Compound	Space group	Method	Result
CaAl₂Sb₂O₇	No. 155	HSE06	calculated band gap 4.31 eV
Sn₄SbTe₅	No. 87	r2SCAN+rVV10	mean Bader basin volume (Sn) 26.0 Å³; mean Bader basin volume (Sb) 28.4 Å³; mean Bader basin volume (Te) 36.5 Å³
La-Mg-Pd compound LaMg₁₀Pd₂	No. 69	r2SCAN	elastic constant (C11) 111 GPa; elastic constant (C12) 24.7 GPa; elastic constant (C13) 19.5 GPa; elastic constant (C22) 79.8 GPa; elastic constant (C23) 45.8 GPa; elastic constant (C33) 72.8 GPa
Ni₉GeAs₂	No. 123	r2SCAN	states at the Fermi level per eV per atom of its element (Ni 3d) 0.75; states at the Fermi level per eV per atom of its element (Ge 4s) 0.025; states at the Fermi level per eV per atom of its element (Ge 4p) 0.23; states at the Fermi level per eV per atom of its element (As 4s) 0.041; states at the Fermi level per eV per atom of its element (As 4p) 0.54
Sn₆AsTe₃Se₂	No. 12	r2SCAN+rVV10	reflectance (450 nm) 69 %; reflectance (550 nm) 72 %; reflectance (633 nm) 73 %; reflectance (650 nm) 72 %
strontium platinum silicide (SrPt₃Si₂)	No. 191	r2SCAN	elastic constant (C11) 164 GPa; elastic constant (C12) 122 GPa; elastic constant (C13) 139 GPa; elastic constant (C33) 307 GPa; elastic constant (C44) 66.0 GPa
Ca-Sc-Ag-In compound CaScAgIn	No. 216	r2SCAN	bulk modulus 58 GPa
Na₂TlPSe₄	No. 114	r2SCAN+rVV10	volume 25.4 Å³ per atom